{"compound": "AgF₆PbRb₂", "space_group": "Fm3̄m, no. 225", "method": "r²SCAN", "CIELAB lightness": 21, "CIELAB a*": 49, "CIELAB b*": 21, "metric chroma C*_ab": 54}
{"compound": "P₂RhRuY", "space_group": "I4̄m2, no. 119", "method": "r²SCAN", "unscreened free-electron (Drude) plasma energy [eV]": 4.44, "lowest of the three principal unscreened plasma energies [eV]": 3.77, "lowest plasmon excitation energy [eV]": 18.50, "solar absorptance of an opaque sample [%]": 46, "visible transmittance T_vis at a film thickness of 10 nm [%]": 30, "hyperbolic bandwidth [eV]": 0.00}
{"compound": "RhSb₄SnZr₁₀", "space_group": "I422, no. 97", "system": "119Sn Mössbauer parameters", "method": "r²SCAN", "Sn isomer shift δ (vs. CaSnO₃ or SnO₂) [mm/s]": 1.60, "Mössbauer quadrupole splitting of tin [mm/s]": -0.60, "V_zz at the Sn nucleus [×10²¹ V/m²]": 7.24, "EFG asymmetry parameter η at the Sn site": 0.00}
{"compound": "FeSb₂Sc₃Zr₃", "space_group": "P6̄2m, no. 189", "method": "r²SCAN", "number of 5s electrons per antimony atom in filled states": 1.5, "antimony 5s band centre (filled states only, Fermi level at zero) [eV]": -10.19, "number of 5p electrons per antimony atom in filled states": 3.8, "antimony 5p band centre (filled states only, Fermi level at zero) [eV]": -3.54}